Calculated properties

RPBE//r2SCAN+rVV10 gives the etch step (*O)3SiCl + HCl(g) → (*O)2SiCl2 + *OH (HCl breaking the Si-O back bond) on Cl/α-cristobalite SiO$_2$(101) at a coverage of 4.9 nm⁻² (simulation box with 1.63 nm² in-plane area) (remark: r2SCAN+rVV10 missed its lab check on barriers) an activation barrier (from the adsorbed state) of 1.71 eV, a transition-state energy (relative to the separated reactants) of 1.92 eV, a reverse barrier of 0.55 eV and an overall barrier (largest rise from any state to a later one) of 1.92 eV. r2SCAN+rVV10 gives the etch step (*N)2GeF2 + HF(g) → (*N)GeF3···*NH (HF adding across the Ge-N back bond; once the site has reacted with 1 HF; Ge in place of the reacting Si atom; the site also has a dative bond to *NH2) on β-Si3N4(0001) with 6.0 NH2 and 6.0 NH per nm² (1.50 nm² cell) (remark: this method missed its lab check on barriers) an activation barrier (from the adsorbed state) of 0.69 eV, a transition-state energy (relative to the separated reactants) of -0.22 eV and a reverse barrier of 0.47 eV. ωB97M-V//r2SCAN+rVV10 predicts that the reaction Ge-H* + Hf(NEtMe)4 → Ge-NEtMe* + HfH(NEtMe)3 (ligand's swap with surface hydrogen) on Ge(100)-(2×1), with one H on each dimer atom (1.28 nm² cell) (remark: not checked against measurements; crowded by its periodic images) has an activation barrier (from the adsorbed state) of 1.13 eV, a transition-state energy (relative to the separated reactants) of 0.12 eV and a reverse barrier (from the adsorbed products) of 0.59 eV. HSE06-D3(BJ)//r2SCAN+rVV10 predicts that the etch step (*Si)(*SiH)Si(OH)2 + H2O(g) + H2O(g) → (*Si)Si(OH)3 + *SiH2 + H2O(g) (H2O breaking the Si-Si chain bond, with a second H2O as the proton's relay; once the site has reacted with 1 H2O) on Si(110), with one H on each top Si atom (1.25 nm² cell) (remark: r2SCAN+rVV10 missed its lab check on barriers) has an activation barrier (from the adsorbed state) of 1.96 eV, a transition-state energy (relative to the separated reactants) of 1.00 eV and a reverse barrier (from the adsorbed products) of 1.35 eV.